optB88-vdW run on Al3Ga2PdLi3 (space group P-62m, #189) (remark: doubtful) finished: electronic DOS in a window of about ±0.2 eV centered on the Fermi energy = 0.306 states/eV per atom
r2SCAN+rVV10 run on Ga4N2PSb (space group R3m) finished: electronic DOS in a window of about ±0.2 eV centered on the Fermi energy = 0.171 states/eV per atom
HSE06 run on In2AsSb (space group P4/nmm, #129), relaxed from P4/nmm (remark: doubtful) finished: electronic DOS in a window of about ±0.2 eV centered on the Fermi energy = 0.276 states/eV per atom
HSE03 run on HfMnC (space group P-62m) finished: electronic DOS in a window of about ±0.2 eV centered on the Fermi energy = 0.191 states/eV per atom